Calculated properties

O-terminated TiN(111) with 1 ML O on the sites of the next N layer and H on 1/3 of the O atoms, reaction H2 → H* + H*, slab cell with a surface area of 0.93 nm²
functional: r2SCAN+rVV10
remark: not checked against measurements
reaction energy (from the separated reactants to the adsorbed products): 1.20 eV

the reaction H2* + Br* → HBr* + H* on Si-terminated C49-TiSi2(021) (axes a < c < b)
functional: RPBE//rev-vdW-DF2
remark: not checked against measurements
reaction energy (each species adsorbed separately): 0.85 eV

clean ruthenium (0001) surface, reaction aniline → C6H6N* + H* (by C-H scission), slab cell with a surface area of 1.01 nm²
functional: rev-vdW-DF2//r2SCAN+rVV10
remark: not checked against measurements
reaction energy (from the separated reactants to the adsorbed products): -2.67 eV

clean tungsten (110) surface, reaction Hf(NO3)4 → HfN4O12* (with its ring open) at a full inhibitor layer of acetylacetone (enol) (bound by Hacac → C5H7O2* + ½ H2; 2.7 per nm²), less one molecule per cell,, slab cell with a surface area of 1.48 nm²
functional: r2SCAN+rVV10
remark: not checked against measurements; its electronic state is in doubt; other bonds change too
reaction energy (from the separated reactants to the adsorbed products): -17.97 eV

the reaction AlH(CH3)Br* → AlHBr* + CH3* on Al-terminated γ-TiAl(110)
functional: optB88-vdW//rev-vdW-DF2
remark: this method puts whole depositions too far uphill
reaction energy (each species adsorbed separately): 0.38 eV

elementary step HCOOH* + Br* → HCOO* + HBr* on Mo(110)
functional: r2SCAN+rVV10//rev-vdW-DF2
remark: not checked against measurements
reaction energy (each species adsorbed separately): 1.54 eV

amorphous SiO2 with 4.1 OH/nm², reaction Ru(C6H6)(chd) → Ru(C6H6)* + chd (Ru(C6H6)(chd) = (benzene)(1,3-cyclohexadiene)ruthenium) at a full inhibitor layer of bis(dimethylamino)dimethylsilane (bound by SiMe2(NMe2)2 + H* → SiC4H12N* + C2H7N; 2.1 per nm²), slab cell with a surface area of 1.45 nm²
functional: r2SCAN+rVV10
remark: not checked against measurements; includes a rearrangement of the surface; one patch of a glass that a learned potential made; the slab has a lower form
reaction energy (from the separated reactants to the separated products): 3.63 eV

fluorinated α-Al2O3(0001), with 15.3 bridging F per nm², etch step *AlF3 + *O + HF(g) + HF(g) → *AlF3-F + *O-H + HF(g) (HF splitting its H-F bond over AlF3 and O, with a second HF as the proton's relay), A = 1.37 nm² per surface cell
functional: rev-vdW-DF2//r2SCAN+rVV10
remark: not checked against measurements; a surface atom is also pulled from its site
reaction energy (from the separated reactants to the separated products): 0.21 eV
reaction energy (from the separated reactants to the adsorbed products, before desorption): -0.04 eV
desorption energy of the gaseous product: 0.25 eV

SiH2OH(ads) → SiHOH(ads) + H(ads) on Si-terminated Mo5Si3(110)
functional: r2SCAN+rVV10//rev-vdW-DF2
remark: not checked against measurements
reaction energy (each species adsorbed separately): 0.00 eV

the reaction Mo(NH3)(OH)* → Mo(NH3)* + OH* on Mo/N-terminated β-Mo2N(001)
functional: rev-vdW-DF2
remark: this method puts whole depositions too far uphill
reaction energy (each species adsorbed separately): 0.47 eV

reaction Co(CH3C(O)CHC(CH2)O)(acac)2* → Co(acac)2* + CH3C(O)CHC(CH2)O* on Co/Si-terminated CoSi(100), acac: acetylacetonate
functional: r2SCAN+rVV10//rev-vdW-DF2
remark: this method puts whole depositions too far uphill; the slab's lower magnetic state isn't used
reaction energy (each species adsorbed separately): -0.37 eV

Langmuir–Hinshelwood step AlI3* + Ti(N(CH3)2)2Cl2* → AlClI3* + Ti(N(CH3)2)2Cl* on the Al-terminated Al3Ti(110) facet
functional: optB88-vdW//rev-vdW-DF2
remark: this method puts whole depositions too far uphill; a bond is so stretched that an adsorbate may be little more than its pieces
reaction energy (each species adsorbed separately): 0.73 eV

reaction Al(Me-amd)Cl2* → AlCl2* + Me-amd* on Al-terminated RuAl(100), Me-amd: N,N'-dimethylacetamidinate
functional: r2SCAN+rVV10//rev-vdW-DF2
remark: this method puts whole depositions too far uphill
reaction energy (each species adsorbed separately): 0.54 eV

dissociation of adsorbed BH3 into adsorbed BH2 and H on F-precovered Ir(111) (13.6 F atoms per nm²), lateral cell area: 1.03 nm²
functional: RPBE//rev-vdW-DF2
remark: not checked against measurements
reaction energy (each species adsorbed separately): -0.26 eV

reaction MoF* → Mo* + F* on Mo/Si-terminated tetragonal MoSi2(110)
functional: r2SCAN+rVV10//rev-vdW-DF2
remark: this method puts whole depositions too far uphill
reaction energy (each species adsorbed separately): 0.88 eV

H-transfer step from adsorbed CH3CH(CH)OH to the Co(0001) surface, CH3CH(CH)OH* → CH3CH(C)OH* + H*
functional: RPBE//rev-vdW-DF2
remark: not checked against measurements
reaction energy (each species adsorbed separately): -0.46 eV

step from PtCl* + H* to Pt* + HCl* on the PtSi(011) slab terminated by silicon (axes chosen so that c > a > b)
functional: optB88-vdW//rev-vdW-DF2
remark: this method puts whole depositions too far uphill
reaction energy (each species adsorbed separately): 1.57 eV

Cu2O(100) with 5.6 bridging OH per nm² (a model of copper's native oxide), reaction O-H* + Hf(MeCp)2Me(OMe) → O-Hf(MeCp)2(OMe)* + CH4 (Hf(MeCp)2Me(OMe) = methoxo(methyl)bis(methylcyclopentadienyl)hafnium), 1.43 nm² cell
functional: rev-vdW-DF2//r2SCAN+rVV10
remark: not checked against measurements
reaction energy (from the separated reactants to the adsorbed products): -2.24 eV
reaction energy (from the separated reactants to the separated products): -2.04 eV
desorption energy of the gaseous product: 0.19 eV

RhHCl2(a) → RhCl2(a) + H(a) on RhAl(110)-Al/Rh
functional: r2SCAN+rVV10//rev-vdW-DF2
remark: this method puts whole depositions too far uphill
reaction energy (each species adsorbed separately): -0.33 eV

H-passivated Si0.5Ge0.5(001)-2×1, except at the reaction site, pseudomorphic to Si with −2.0% in-plane strain, reaction Cl* + H* → HCl(g) (recombinative desorption) at the two atoms of one dimer (Si-Cl and Si-H), lateral cell area of 2.36 nm²
functional: HSE06-D3(BJ)//r2SCAN+rVV10
remark: not checked against measurements; one random arrangement of the alloy
reaction energy (to the separated products): 2.97 eV
reaction energy (to the adsorbed products, before desorption): 2.69 eV
desorption energy of the gaseous product: 0.28 eV

otherwise clean Si(001)-2×1 with one P atom replacing the atom at the nearest equivalent top site not bonded to the site, reaction SiH2Cl* → SiHCl* + H* (decomposition of an adsorbed fragment; the group's H moves to a surface Si atom that is three or more bonds from its site, and its Si atom bonds to a surface Si atom that is two bonds from its site) at the two atoms of one dimer (Si-SiH2Cl and Si-Cl), lateral cell area of 2.36 nm²
functional: r2SCAN+rVV10
remark: not checked against measurements; a bare dimer is flat rather than buckled in some state
reaction energy: -0.72 eV
reaction energy (to the product, at the best site found): -0.96 eV

CH3NH2(a) → CH3NH(a) + H(a) on NiAl(110)-Al/Ni
functional: optB88-vdW//rev-vdW-DF2
remark: not checked against measurements
reaction energy (each species adsorbed separately): 0.25 eV

amorphous HfO2 with 6.7 OH/nm², reaction Hf(NMe2)4 → HfC8H24N4(H)* (in which the surface's O-H bond parts, with what it took from the surface in brackets; Hf(NMe2)4 = tetrakis(dimethylamido)hafnium) at a full inhibitor layer of benzenethiol (bound by PhSH + OH* → C6H5S* + H2O; 4.2 per nm²), less one molecule per cell,, slab cell with a surface area of 1.19 nm²
functional: optB88-vdW//r2SCAN+rVV10
remark: not checked against measurements; one patch of a glass that a learned potential made
reaction energy (from the separated reactants to the adsorbed products): -1.90 eV

SiCl3OC(CH3)(CHC(CH3)(O))_ad → acac_ad + SiCl3_ad on NiSi2(111) (Si termination), acac: acetylacetonate
functional: RPBE//rev-vdW-DF2
remark: not checked against measurements; a lower, chelated state may have been missed
reaction energy (each species adsorbed separately): -0.43 eV

reaction Ta(NH2)Cp(CO)* → TaCp(CO)* + NH2* on N-terminated ε-TaN(10-11)
functional: rev-vdW-DF2
remark: this method puts whole depositions too far uphill
reaction energy (each species adsorbed separately): -0.66 eV

the reaction C2* → 2 C* on Si-terminated MnP-type RhSi(011) (axes b < a < c)
functional: r2SCAN+rVV10//rev-vdW-DF2
remark: not checked against measurements
reaction energy (each species adsorbed separately): 1.41 eV

Al(C2H5)3I(a) → Al(C2H5)3(a) + I(a) on Al3Sc(111)-Al/Sc
functional: optB88-vdW//rev-vdW-DF2
remark: this method puts whole depositions too far uphill
reaction energy (each species adsorbed separately): -0.36 eV

SiFI2(ads) → SiFI(ads) + I(ads) on Si-terminated TaSi2(10-12)
functional: RPBE//rev-vdW-DF2
remark: not checked against measurements; the surface itself rearranges
reaction energy (each species adsorbed separately): -0.08 eV

the reaction CH2N* → HCN* + H* on Al-terminated θ-CuAl2(001)
functional: RPBE//rev-vdW-DF2
remark: not checked against measurements; the surface itself rearranges
reaction energy (each species adsorbed separately): 0.92 eV

OH- and NH-terminated β-Si3N4(0001) (6.0 OH/nm², 6.0 NH/nm²), reaction Ru(tmm)(CO)3 → Ru(tmm)(CO)2* + CO (Ru(tmm)(CO)3 = tricarbonyl(trimethylenemethane)ruthenium) at a full inhibitor layer of (dimethylamino)trimethylsilane (bound by SiMe3(NMe2) + H* → SiC3H9* + C2H7N; 2.0 per nm²), slab cell with a surface area of 1.50 nm²
functional: r2SCAN+rVV10
remark: not checked against measurements; the slab has a lower form
reaction energy (from the separated reactants to the adsorbed products): 2.08 eV
reaction energy (from the separated reactants to the separated products): 2.08 eV

bare Cu(111), reaction RuO4 → RuO4* (between the inhibitors) at a full inhibitor layer of benzotriazole (bound by benzotriazole → C6H4N3* + ½ H2; 4.7 per nm²), less one molecule per cell,, 1.48 nm² cell
functional: rev-vdW-DF2//r2SCAN+rVV10
remark: not checked against measurements; the inhibitors move aside, over an unknown barrier
reaction energy (from the separated reactants to the adsorbed products): -1.95 eV

the reaction CH2CHCH2NC* → CH2CHCHNC* + H* on Ni-terminated δ-Ni2Si(100) (axes b < a < c)
functional: rev-vdW-DF2
remark: not checked against measurements
reaction energy (each species adsorbed separately): 0.33 eV